| formula | functional | remark | thermodynamic energy threshold E_thr at 0 K [eV] |
|---|---|---|---|
| gas-phase dissociative ionization e⁻ + BF3(NHMe2) → BF2(NHMe2) + F⁺ + 2 e⁻ | r2SCAN-D4//ωB97X-D3(BJ) | not checked against measurements | 24.71 |
| H⁻ + NH2⁺ ion-pair channel of gas-phase NH3 under electron impact | B2GP-PLYP-D3(BJ)//ωB97X-D3(BJ) | not checked against measurements | 15.02 |